Compound & Symmetry & Theory & Effective mass of electrons [mₑ] \\
\hline
half-Heusler AuSnY & F-43m & r²SCAN & 0.39 \\